Calculated properties

| Compound | Space group | Theory | Formation energy [eV per atom] |
|---|---|---|---|
| orthorhombic Pb<sub>2</sub>HfZrS<sub>6</sub> | #26 | DFT (LDA) | -1.27 |